monoclinic Ti$_6$P$_2$N in C2/m | r2SCAN | ρλ along the worst axis: 36.7 ×10⁻¹⁶ Ω m²